Computed values

orthorhombic Zr3N2O3 (#63), biaxially strained by +2.4% in the (001) plane | GGA-PBE | maximum first-shell bond length around oxygen 2.334 Å | ε⊥ (normal to the (001) plane) -1.490 %
orthorhombic MoW2O9 (#65), +1.5% [001] uniaxial strain | GGA-PBE | maximum first-shell bond length around oxygen 1.943 Å | mean transverse strain ε_trans -0.101 %
orthorhombic SnO (#36) | rev-vdW-DF2 | maximum first-shell bond length around oxygen 2.428 Å
orthorhombic ZrSi2O6 (#21), under 3 GPa pressure | r2SCAN meta-GGA | maximum first-shell bond length around oxygen 1.609 Å | volume change -2.838 %
orthorhombic PtSr2O2S2 (#44), +1% [001] uniaxial strain | GGA-PBE | maximum first-shell bond length around oxygen 2.101 Å | mean transverse strain ε_trans -0.206 %
monoclinic TiGeO4 (#14), -1.5% [100] uniaxial strain | GGA-PBEsol | maximum first-shell bond length around oxygen 1.961 Å | mean transverse strain ε_trans 0.501 %
orthorhombic-I HfO2, biaxially strained by -0.8% in the (001) plane | GGA-PBEsol | maximum first-shell bond length around oxygen 2.201 Å | ε⊥ (normal to the (001) plane) 0.578 %
monoclinic Bi4PO4I (#12), biaxially strained by -0.75% in the (001) plane | GGA-PBEsol | maximum first-shell bond length around oxygen 2.406 Å | ε⊥ (normal to the (001) plane) 0.582 %
CuSeO4 (Cmcm) | GGA-PBEsol | maximum first-shell bond length around oxygen 1.703 Å
monoclinic Zn2MgO3 (#12), biaxially strained by -1.5% in the (001) plane | GGA-PBEsol | maximum first-shell bond length around oxygen 2.128 Å | ε⊥ (normal to the (001) plane) 1.063 %
monoclinic ordered LiTa0.5Nb0.5O3 (#5), +2% [001] uniaxial strain | GGA-PBEsol | maximum first-shell bond length around oxygen 2.119 Å | mean transverse strain ε_trans 0.050 %
MgZn3O4 (Cm), +3% biaxial strain in the (001) plane | GGA-PBE | maximum first-shell bond length around oxygen 2.038 Å | ε⊥ (normal to the (001) plane) -3.333 %
monoclinic ordered Hf0.5Ti0.5O2 (#7), +1.2% [010] uniaxial strain | GGA-PBE (remark: doubtful: the result may have an error that comes from the set-up or the analysis) | maximum first-shell bond length around oxygen 2.184 Å
orthorhombic In2ZnO4 (#62), +1.2% [100] uniaxial strain | GGA-PBEsol | maximum first-shell bond length around oxygen 2.249 Å | mean transverse strain ε_trans -0.512 %
orthorhombic Ru3NbO8 (#65), biaxially strained by -2% in the (100) plane | GGA-PBE | maximum first-shell bond length around oxygen 2.070 Å | ε⊥ (normal to the (100) plane) 0.907 %
orthorhombic LaScO3 (Pnma), +1.5% uniaxial strain along [100] | GGA-PBEsol | maximum first-shell bond length around oxygen 2.505 Å | mean transverse strain ε_trans -0.435 %
Al2TaNbO8 (Cm), -2% biaxial strain in the (010) plane | GGA-PBE | maximum first-shell bond length around oxygen 2.152 Å | ε⊥ (normal to the (010) plane) 1.324 %
MgCr2O4 (Cmc21), -0.5% uniaxial strain along [001] | GGA-PBE | maximum first-shell bond length around oxygen 2.264 Å | mean transverse strain ε_trans 0.117 %
layered MnLi2O3 (#12), -0.75% [100] uniaxial strain | GGA-PBEsol (remark: not the ground state) | maximum first-shell bond length around oxygen 2.130 Å | mean transverse strain ε_trans 0.146 %
Ruddlesden–Popper Nb2SrLi2O7 (#63), biaxially strained by -0.75% in the (001) plane | GGA-PBE | maximum first-shell bond length around oxygen 2.177 Å | ε⊥ (normal to the (001) plane) 0.498 %
orthorhombic GaFe2O4 (#74), biaxially strained by -2.4% in the (001) plane | GGA-PBE | maximum first-shell bond length around oxygen 2.091 Å | ε⊥ (normal to the (001) plane) 2.895 %
monoclinic ordered AgGa0.5Al0.5O2 (#12), under 15 GPa pressure | GGA-PBEsol | maximum first-shell bond length around oxygen 1.959 Å | volume change -7.992 %
θ-Al2O3 (C2/m), -1% uniaxial strain along [001] | GGA-PBEsol | maximum first-shell bond length around oxygen 1.997 Å | mean transverse strain ε_trans 0.316 %
orthorhombic ordered Ge0.75Si0.25O2 (#65), biaxially strained by +1.5% in the (100) plane | GGA-PBE | maximum first-shell bond length around oxygen 1.986 Å | ε⊥ (normal to the (100) plane) -0.478 %
monoclinic NbTaO5 (#11), -1.2% [010] uniaxial strain | GGA-PBE | maximum first-shell bond length around oxygen 2.159 Å | mean transverse strain ε_trans 0.253 %
monoclinic AlInO3 (#8), biaxially strained by -1% in the (001) plane | GGA-PBEsol | maximum first-shell bond length around oxygen 2.161 Å | ε⊥ (normal to the (001) plane) 0.510 %
BaMoP2O8 (C2/m), +0.8% biaxial strain in the (001) plane | GGA-PBEsol | maximum first-shell bond length around oxygen 1.565 Å | ε⊥ (normal to the (001) plane) -0.667 %
triclinic ScYLa2Be4O10 (#1), -2% [001] uniaxial strain | GGA-PBEsol | maximum first-shell bond length around oxygen 1.690 Å | mean transverse strain ε_trans 0.363 %
orthorhombic CuInO (#67), under 10 GPa pressure | GGA-PBEsol | maximum first-shell bond length around oxygen 1.841 Å | volume change -18.67 %
TiV3O8 (P2/m), at 5 GPa | r2SCAN meta-GGA | maximum first-shell bond length around oxygen 1.983 Å | volume change -1.980 %
orthorhombic ZnSn7O8 (#25), biaxially strained by -1.5% in the (001) plane | r2SCAN+D3(BJ) | maximum first-shell bond length around oxygen 2.233 Å | ε⊥ (normal to the (001) plane) 0.904 %
monoclinic Mg3Al3InSc2O12 (#8), biaxially strained by +1.5% in the (001) plane | r2SCAN meta-GGA | maximum first-shell bond length around oxygen 2.197 Å | ε⊥ (normal to the (001) plane) -1.290 %